{"formula": "a-InGaZnO4 obtained at a quenching rate of 270 K ps⁻¹", "case": "Ga atom (with a share of the trapped electrons; neighbours O at 1.86, 1.86 and 1.88 Å; nearest metal Zn at 2.45 Å; 1.96 Å from the defect) at an O vacancy (charge 0; the missing O was bonded to 1 In, 1 Ga and 1 Zn; nearest metals Zn at 1.3 Å, Ga at 2.0 Å, In at 2.4 Å, Ga at 3.2 Å and Ga at 3.5 Å)", "xc": "LAK ΔSCF on r²SCAN geometries", "remark": "not checked against measurements; a learned potential made the glass", "ΔBE(Ga 2p) relative to the Ga mean in the defect-free film [eV]": -0.42}
{"formula": "amorphous mixed oxide of indium, gallium and zinc in the atomic proportions 1:3:6", "case": "Ga atom (neighbours O at 1.87, 1.94 and 1.94 Å; H at 1.59 Å; nearest metal Zn at 2.81 Å; 1.59 Å from the defect) at interstitial H (charge -1; as H on metal; nearest metals Ga at 1.6 Å, Ga at 2.3 Å, Zn at 2.6 Å, Zn at 3.1 Å and Zn at 3.3 Å)", "xc": "HSE06 ΔSCF on r²SCAN geometries", "remark": "not checked against measurements; a learned potential made the glass; usually not the lowest form at this charge; without the cell's charged background, about 0.2 eV higher per unit of positive charge", "ΔBE(Ga 2p) relative to the Ga mean in the defect-free film [eV]": -0.28}
{"formula": "Al2O3/In0.5Ga0.5As(001) stack (cation-terminated substrate)", "case": "Ga atom (bonded to 3 As at 2.38 to 2.44 Å; 3.2 Å from the defect's centre; 3.9 Å into the In0.5Ga0.5As from the interface) at an As vacancy (charge +1; 1.9 Å into the In0.5Ga0.5As from the interface) in a stack", "xc": "r²SCAN ΔSCF on HSE06 geometries", "remark": "atoms' shifts narrowly missed their lab check; one small model of the interface; the alloy is an ordered stand-in", "Ga 2p XPS peak shift towards higher binding energy from the mean peak position inside defect-free In0.5Ga0.5As [eV]": 0.41}
{"formula": "β-gallium oxide", "case": "substitutional antimony on the gallium site, charge +2, on the Ga site with 6 O at 1.94 to 2.07 Å, atom: Ga with 6 O at 1.90 to 2.18 Å, 3.1 Å from the defect", "xc": "PBEsol ΔSCF on r²SCAN geometries", "remark": "such values missed their lab check, which had only other elements", "gallium 2p core-electron binding energy minus its value at the same site in the defect-free lattice [eV]": 0.89, "Ga 2p binding energy minus its site-averaged value in the defect-free lattice [eV]": 0.83}
{"formula": "amorphous Ga-Zn oxide (Ga:Zn = 5:1)", "case": "Ga atom (neighbours O at 1.90, 1.90, 1.97 and 2.09 Å; H at 1.56 Å; nearest metal Ga at 2.92 Å; 1.56 Å from the defect) at interstitial H (charge -1; as H on metal; nearest metals Ga at 1.6 Å, Ga at 2.5 Å, Ga at 2.8 Å, Ga at 3.0 Å and Ga at 3.3 Å)", "xc": "LAK ΔSCF on r²SCAN geometries", "remark": "not checked against measurements; a learned potential made the glass; usually not the lowest form at this charge; without the cell's charged background, about 0.2 eV higher per unit of positive charge", "ΔBE(Ga 2p) relative to the Ga mean in the defect-free film [eV]": -0.66}
{"formula": "a-In-Ga-O (cation ratio In:Ga = 1:1)", "case": "Ga atom (neighbours O at 1.82, 1.85, 1.86 and 1.90 Å; nearest metal In at 3.00 Å), non-defective cell, melt-quench realization 4", "xc": "r²SCAN ΔSCF", "remark": "not checked against measurements; a learned potential made the glass", "ΔBE(Ga 2p) relative to the Ga mean in the defect-free film [eV]": 0.30}
{"formula": "non-crystalline HfO2 layer over a non-crystalline InGaZnO4 underlayer", "case": "Ga atom (bonded to 3 O at 1.80 to 1.82 Å and 1 F at 1.88 Å; bonded to the added F; 3.3 Å into the amorphous InGaZnO4 from the interface) at an O vacancy with added F (charge +1; 2.6 Å into the amorphous InGaZnO4 from the interface) in a stack", "xc": "HSE06 ΔSCF", "remark": "atoms' shifts narrowly missed their lab check; one small model of the interface; includes a wider rearrangement of the stack", "Ga 2p binding energy shift with respect to the same atom without the defect [eV]": 0.82}
{"formula": "GaN with Si3N4 films on its polar faces", "case": "Ga atom (bonded to 3 N at 1.86 to 1.88 Å; 0.0 Å from the defect's centre; 1.1 Å into the GaN from the interface at the Ga face (0001) of GaN) at a Ga dangling bond (backed by three N) (charge +1; 1.1 Å into the GaN from the interface at the Ga face (0001) of GaN) in a stack", "xc": "PBEsol ΔSCF on HSE06 geometries", "remark": "atoms' shifts narrowly missed their lab check; one small model of the interface", "Ga 2p XPS peak shift towards higher binding energy from the mean peak position inside defect-free GaN [eV]": 1.17, "gallium 2p chemical shift excluding final-state screening, referred to the average photoemission line inside the GaN without the defect [eV]": 1.25, "final-state contribution to the Ga 2p binding-energy shift relative to the mean line inside defect-free GaN [eV]": -0.08}